Task: estimate the r2SCAN+D3(BJ) result for Bi substituting for Se (site 2 of 3) in Cd3ZnSSe3 [P3m1] (1 in 12) (remark: doubtful: the moment doesn't fit the electron count, so bands are partly filled on this k-mesh).
Answer: total magnetic moment per cell 0.778 μ_B and largest on-site spin moment 0.245 μ_B

Q: What does optB86b-vdW give for a neutral Mn-on-Na antisite defect (Mn(Na)) (site 3 of 3) in MnNa2SiSe4 [P-4] (32-atom cell) (remark: doubtful: the moment doesn't fit the electron count, so bands are partly filled on this k-mesh)?
A: The total magnetic moment per cell is 4.174 μ_B and the largest on-site spin moment is 4.177 μ_B.

Q: What does DFT-HSE06 give for a Br substitutional on Te (Br(Te)) (next to 2 Mo and 1 Re) in ReVMo2Te8 [Pmm2] (6.25% Br) (remark: doubtful)?
A: The total magnetic moment per cell is 0.898 μ_B and the largest on-site spin moment is 1.639 μ_B.

Q: What does optB88-vdW give for a Mo substitutional on Sc (Mo(Sc)) in 2H-CuScO2 [P63/mmc] (1 in 8)?
A: The total magnetic moment per cell is 3 μ_B and the largest on-site spin moment is 2.296 μ_B.

Task: estimate the r2SCAN+D4 result for a Hg substitutional on Al (Hg(Al)) in rhombohedral LAO (1 in 14).
Answer: total magnetic moment per cell 1 μ_B and largest on-site spin moment 0.252 μ_B

Q: What does EV93 give for a neutral Cu interstitial in Al5PAs2Sb2 [R3m] (40-atom cell) (remark: doubtful: the moment doesn't fit the electron count, so bands are partly filled on this k-mesh)?
A: The total magnetic moment per cell is 0.564 μ_B and the largest on-site spin moment is 0.052 μ_B.

Task: estimate the PBEsol+SOC result for Ta substituting for Zr (next to 4 S and 2 Se) in ZrSSe [Pm] (1 in 8) (remark: doubtful: the moment doesn't fit the electron count, so bands are partly filled on this k-mesh).
Answer: total magnetic moment per cell 0.626 μ_B, largest on-site spin moment 0.211 μ_B and largest orbital moment magnitude on any atom 0.030 μ_B

Q: What does WC give for a Hf substitutional on Ga (Hf(Ga)) (site 2 of 2) in monoclinic gallium(III) sulfide [Cc] (1 in 12)?
A: The total magnetic moment per cell is 0.908 μ_B and the largest on-site spin moment is 0.288 μ_B.